Calculated properties

With WC, we obtain for SnV (space group #139) (remark: doubtful: it includes the strain energy of another functional's geometry) a relative total energy (P6/mmm phase taken as zero) of 19.38 meV atom⁻¹.